LDA (VWN) predicts that the CuNi2Ru2(110) surface (I4/mmm) (7.4 Å thick film) has a density of states within about 0.2 eV of the Fermi level of 1.177 states/eV per atom. r²SCAN predicts that Cd4LaLi (Pmma) has a volume of 23.1 Å³/atom. HSE predicts that a Ni-for-Al substitution in wurtzite aluminum nitride (P6_3mc) (site fraction 1/36) has a calculated widest gap near the Fermi level of 2.833 eV, a calculated gap between filled and empty levels of 2.833 eV, a net spin moment of the cell of 3 μB and a largest spin moment on one atom of 1.902 μB. As measured, undoped AlN (2H, P63mc) has a band gap of 6.2 eV (direct). GGA-PBEsol predicts that a Mn-for-Ni substitution (site 3 of 4) in Bi3In3Ni4 (Pm) (12.5% Mn-doped) has a density of states within about 0.4 eV of the Fermi level of 0.623 states/eV per atom, a spin polarisation near the Fermi level of -8.24 %, a net spin moment of the cell of 3.512 μB and a largest spin moment on one atom of 3.454 μB.